Computed values

| Formula | Symmetry | Case | experimental value | Functional | Theoretical band gap [eV] |
|---|---|---|---|---|---|
| SiC | P-6m2 | -3% uniaxial deformation along [0001], cell otherwise fixed | unstrained SiC (6H, P63mc): band gap = 3.0 eV (300 K) | GW (G0W0 from r²SCAN) | 2.45 |
| CdMg4SSe4 | I-4m2 | - | - | HSEsol | 2.89 |
| ZnInAlS4 | I-4 | +1.5% biaxial strain in the (100) plane | - | DD-RSH-CAM | 3.85 |
| GaAl3As2Sb2 | P3m1 | - | - | LDA | 0.00 |
| MgZnPt2O6 | R3 | - | - | r²SCANh | 2.23 |
| AlPSe3 | C2/m | - | - | HSE06+D3(BJ) | 1.46 |
| In2Ga3Sb5 | I-4m2 | - | Ga0.6In0.4Sb (alloy, F-43m): band gap = 0.4 eV (polycrystal, 300 K, electrical and optical) | BEEF-vdW | 0.00 |
| RbHg2InSe4 | I222 | in the unit cell of CsHg2InSe4 | - | HSE06 | 2.49 |